orthorhombic Sr$_{2}$FeO$_{3}$H (Immm) / hybrid DFT (HSE06) / enthalpy of formation: -2.0 eV atom⁻¹
orthorhombic Co$_{2}$PtNi$_{4}$ (Imm2) / BEEF-vdW (remark: doubtful: it includes the strain energy of another functional's geometry) / enthalpy of formation: 0.0 eV atom⁻¹
rhombohedral KLiAuAs (R3m) / DFT-PBEsol / enthalpy of formation: -0.5 eV atom⁻¹
cubic barium titanium selenide (BaTiSe$_{3}$) (Pm$\bar{3}$m) / DFT (r2SCAN) / enthalpy of formation: -1.7 eV atom⁻¹
In2GeTe (I-42d) / PET-OMat-S (machine-learned potential) / enthalpy of formation: -0.2 eV atom⁻¹
orthorhombic Li$_{3}$AgI$_{4}$ (Amm2) / DFT-PBEsol / enthalpy of formation: -1.1 eV atom⁻¹
tetragonal Nb$_{2}$MoGa$_{2}$ (P4/mbm) / DFT (r2SCAN) / enthalpy of formation: -0.3 eV atom⁻¹
Hf4CdGaN2 (P-6m2) / hybrid DFT (HSE06) (remark: doubtful: it includes the strain energy of another functional's geometry) / enthalpy of formation: -1.1 eV atom⁻¹
IrRhSn4 (P4/mmm) / PET-OMat-S (machine-learned potential) / enthalpy of formation: -0.4 eV atom⁻¹
tetragonal lead sulfide (PbS) (I4/mmm) / hybrid DFT (HSE06) (remark: doubtful: it includes the strain energy of another functional's geometry) / enthalpy of formation: -0.5 eV atom⁻¹; vs observed: PbS (Fm-3m): formation enthalpy = -100 kJ/mol (298 K)
rhombohedral Ta$_{2}$MoCo$_{9}$ (R3m) / DFT-PBEsol / enthalpy of formation: -0.2 eV atom⁻¹
C6Al2Cl10N2S4 (P-1) / HSE06+D3(BJ) (remark: doubtful: it includes the strain energy of another functional's geometry) / enthalpy of formation: -0.6 eV atom⁻¹